Simulation summary

Q: What does r2SCAN give for the C54 TiSi2 (113) twin boundary with Ta substituting for Ti (2.79 solute atoms per nm², with a the shortest axis and c the longest) (remark: the solute's site lies off the boundary plane)?
A: The minimum Ta–Si separation is 2.50 Å, the minimum Ta–Ti separation is 3.15 Å, the net atomic charge of the Ta solute from Bader analysis is 0.86 e and the normal expansion relative to the clean grain boundary is 0.02 Å.